DFT results

tetragonal KMnSb [No. 129], (100) face, 11.4 Å film by PBEsol+DMFT (remark: not the ground state) => largest lasting moment of a d shell in the paramagnet 3.870 μB, largest instantaneous moment of a d shell 3.958 μB
Ni2Ge [P63/mmc], Ga substituting for Ni (11-fold site), 1 in 24 by PBEsol+DMFT => largest lasting moment of a d shell in the paramagnet 0.082 μB, largest instantaneous moment of a d shell 0.994 μB
tetragonal IrCo14Pt [No. 123], neutral Co vacancy (site 1 of 5), 32-atom cell by PBEsol+DMFT => largest lasting moment of a d shell in the paramagnet 0.820 μB, largest instantaneous moment of a d shell 1.652 μB
CaMg2MnSe4 [Fmmm], neutral Mn vacancy, 32-atom cell by PBEsol+DMFT => largest lasting moment of a d shell in the paramagnet 4.745 μB, largest instantaneous moment of a d shell 4.774 μB